DFT results

We ran r²SCAN on the recoil ejection of TiO3 from the surface of bare TiN(100) modified by 2:1 O-for-N replacement (2.8/nm²) (kick along the outward normal to the group TiO3 as a whole with ligands that it shared with its neighbours, which has 3 Ti-N and 8 O-Ti bonds to the surface and whose Ti lies 1.64 Å below the highest atom, 0.71 nm² cell at 0 K) and found that its mean Bader charge of the Ti bonded to it (before the kick) is 1.81 e.